Calculated properties

| formula | case | method | remark | result |
|---|---|---|---|---|
| bare Cu(111) | reaction RuO4 → RuO4* (between the inhibitors) at a full inhibitor layer of butanoic acid (bound by nPrCOOH → C4H7O2* + ½ H2; 6.1 per nm²), 1.48 nm² cell | rev-vdW-DF2//r²SCAN+rVV10 | not checked against measurements; the adsorbed precursor is ionized, so this holds only at about one per cell; the inhibitors move aside, over an unknown barrier; the top may be a constrained point on the way into the layer | activation barrier from the adsorbed state 1.85 eV |
| otherwise H-covered Si(001)-2×1 | reaction Si3H8(g) → SiH(SiH3)2* + H* (dissociative adsorption) at the two atoms of one dimer (bare Ge and bare Ge), 2.36 nm² cell | HSE06-D3(BJ)//r²SCAN+rVV10 | r2SCAN+rVV10 missed its lab check on barriers | activation energy from the adsorbed state 0.49 eV; saddle-point energy relative to the separated reactants -0.25 eV; barrier for the reverse reaction 2.09 eV; effective energy barrier (largest climb from any state to any later state on the path) 0.49 eV |
| clean Ge(001)-(2×1) apart from the reaction site | reaction SnCl3* → SnCl2* + Cl* (decomposition of an adsorbed fragment; the group's Cl moves to a surface Ge atom that is bonded to its site, and its Sn atom bonds to a surface Ge atom that is bonded to its site) at neighbouring atoms of two dimers in one row (Ge-SnCl3 and Ge-Cl), 2.56 nm² surface cell | RPBE//r²SCAN+rVV10 | r2SCAN+rVV10 missed its lab check on barriers; the initial surface has a lower form; the reference surface relaxed to a lower form; the saddle covers only part of the step; the saddle may be that of another motion; the surface rearranged as it relaxed | reaction barrier -0.06 eV |
| otherwise H-covered Si(110) | reaction Ge2H5* → GeH* + GeH4(g) (elimination from an adsorbed fragment; the group's GeH3 leaves with one of its own H atoms) at two bonded surface atoms (Si-Ge2H5 and Si-H), 1.25 nm² cell | ωB97M-V//r²SCAN+rVV10 with a CCSD(T) cluster correction | not checked against measurements | reaction barrier 1.69 eV; backward barrier from the adsorbed products 0.24 eV; maximum uphill energy along the full pathway through desorption, from any state to any later one 1.83 eV |
| amorphous MoO$_3$, OH coverage 4.1 nm⁻² (native MoOx model) | reaction O-H* + MoF6 → O-MoF5* + HF, 1.46 nm² supercell | HSE06-D3(BJ)//r²SCAN+rVV10 | r2SCAN+rVV10 missed its lab check on barriers; a higher saddle may lie on the way; an unconfirmed saddle; one patch of a glass that a learned potential made | activation barrier from the adsorbed state 0.81 eV; E$_{TS}$ − E(separated reactants) 0.78 eV |
| W(110) with 3.5 F per nm² on its terrace | etch step *WO2F + *F → WO2F2(g) (the W is an adatom, and takes F from the terrace), 1.13 nm² cell | rev-vdW-DF2//r²SCAN+rVV10 | not checked against measurements; other bonds change too; the saddle may be that of another motion | activation energy E$_a$ 0.10 eV; backward barrier from the adsorbed product state 0.15 eV; effective activation energy E$_a$,eff (largest uphill climb from any state to a later one, desorption included) 3.89 eV |
| Al$_2$SiO$_5$ glass | reaction Al-O + H2O → Al-OH + H-O of one molecule with one Al-O bond, one representative bond, d(Al–O) = 1.81 Å, forming ∠Al–O–Al = 110° and 115°, attacked Al bound to 4 O, leaving O to 3 Al | rev-vdW-DF2 on r²SCAN+rVV10 geometries | barely checked against measurements; a learned potential made the glass; other bonds change too; probably about 0.2 eV too low, to judge by coupled cluster on molecules; the search is unsure in glasses with a metal; includes the molecule's move from another atom, where it may react more easily; the attacked bond doesn't fully break | transition-state energy above the molecule's lowest state beside the bond 1.92 eV |
| hydroxylated α-cristobalite SiO$_2$(101) with 4.9 single silanols per nm² | reaction O-Hf(C5H5)(NMe2)2* + HCOOH → O-Hf(C5H5)(NMe2)(O2CH)* + HNMe2 (co-reactant's ligand exchange; following O-H* + HfCp(NMe2)3 → O-Hf(C5H5)(NMe2)2* + HNMe2; the grafted Hf is bonded to one O of the surface), 1.63 nm² surface cell | RPBE//r²SCAN+rVV10 | r2SCAN+rVV10 missed its lab check on barriers | activation energy from the adsorbed state 0.26 eV; saddle-point energy relative to the separated reactants 0.31 eV; backward barrier from the adsorbed products 0.62 eV; maximum uphill energy along the full pathway through desorption, from any state to any later one 0.31 eV |
| α-AlF$_3$(01$\bar{1}$2) at the pentacoordinated surface site | ligand transfer F* + AlCl3 → Cl* + AlFCl2, which hands Cl to a top Al atom (originally bonded to 5 F), 1.92 nm² surface cell | rev-vdW-DF2//r²SCAN+rVV10 | r2SCAN+rVV10 missed its lab check on barriers; no saddle was found; the ligand ends on another atom | activation energy from the adsorbed state 2.48 eV |
| hydroxylated monoclinic ZrO2(-111), with 2.3 terminal OH, 2.3 bridging OH and 2.3 H2O per nm² | reaction O-H* + HfCl4 → O-HfCl3* + HCl (first ligand exchange), 1.33 nm² cell | RPBE//r²SCAN+rVV10 | r2SCAN+rVV10 missed its lab check on barriers; a higher saddle may lie on the way; a lower path may exist; other bonds change too | activation energy from the adsorbed state 0.80 eV |
| clean TiN (100) facet | reaction [C2H6N]* + Mo(C6H6)2 → [C2H6N]Mo(C6H6)* + C6H6 at a full inhibitor layer of bis(dimethylamino)dimethylsilane (bound by SiMe2(NMe2)2 → SiC4H12N* + C2H6N*; 1.1 per nm²), 1.78 nm² supercell | optB88-vdW//r²SCAN+rVV10 | not checked against measurements; from a constrained structure, not a true saddle; its electronic state is in doubt; the true top may be higher | activation barrier from the adsorbed state 2.08 eV |
| uncovered Pt(111) surface | reaction RuO4 → RuO3* + O* (dissociative adsorption), 1.07 nm² surface cell | r²SCAN+rVV10 | this method missed its lab check on barriers; a structure isn't fully relaxed | activation energy from the adsorbed state 0.60 eV |